DFT results

The initial uptake of tetrakis(dimethylamido)hafnium after the inhibitor (dimethylamino)trimethylsilane (100 Pa; a layer with a one-molecule gap in each cell wherever it stays) on W(110) (bare) against a-Si3N4 terminated by NH2 at 4.3 per nm² and NH at 4.3 per nm² (p_precursor = 10 Pa) was studied in transition-state theory on r2SCAN+rVV10 (no better than guessing on published processes) (remark: this method missed its lab check on sticking probabilities; first steps on ideal surfaces, not a film's selectivity; one patch of a glass that a learned potential made; the slab has a lower form; this approach missed its lab check on selectivity; uptake on W(110) may be too high), where its log10 of the uptake rate on W(110) over that on Si3N4 (150 °C) equals 0.8, its log10 of the uptake rate on W(110) over that on Si3N4 (250 °C) equals 2.3 and its log10 of the uptake rate on W(110) over that on Si3N4 (350 °C) equals 3.5.